Simulation summary

Ni2AsPO8 [Imm2, no. 44] / WC (remark: doubtful: it includes the strain energy of another functional's geometry) / energy of mixing ΔE_mix (reference states: NiAsO4 and NiPO4, both in space group I41md) 3.892 meV/atom